compound & symmetry & system & functional & remark & result \\
\hline
hexagonal CaYSe$_2$ & P6$_3$/mmc & - & DFT-PBEsol & - & N(E) within ~0.2 eV of E$_F$ 0.377 states/eV per atom; Voigt–Reuss–Hill shear modulus 37.39 GPa; Young's modulus E in the Hill approximation 94.30 GPa; ΔE relative to R-3m 47.34 meV per atom; Voigt-Reuss-Hill Poisson ratio ν$_{VRH}$ 0.261; longitudinal sound speed in the polycrystalline material 4.843 km s⁻¹ \\
rhombohedral Ru$_2$CoNi$_2$Al$_3$ & R3m & uniaxial ε_[1-100] = +3%, ε$_⊥$ = 0 & DFT-HSE06 & doubtful: the cells may be in different spin or electronic states, so their differences needn't come from the stated change & total magnetic moment per atom 0.42 μB per atom \\